Calculated properties

Cd3ZnTe4 (I-42m, tetragonal) by rMS-RPBEl -> enthalpy of formation -0.4 eV/atom
Cu2AlBS4 (I-4, tetragonal) by DFT (PBEsol) -> enthalpy of formation -0.6 eV/atom